Computed values

Within r²SCAN, rubidium tellurite [No. 147] is found to have a shear modulus μ of 11 GPa and a Young's modulus E of 29 GPa.

Sr$_{2}$TeCl$_{2}$ [No. 164] was studied in r2SCAN+rVV10, where its shear modulus μ equals 18 GPa and its Young's modulus E equals 47 GPa.

ScInTe$_{3}$ [No. 161] was studied in r2SCAN+rVV10, where its shear modulus μ equals 19 GPa and its Young's modulus E equals 52 GPa.

LiPtGe [No. 62] was studied in GGA-PBEsol, where its shear modulus μ equals 28 GPa and its Young's modulus E equals 76 GPa.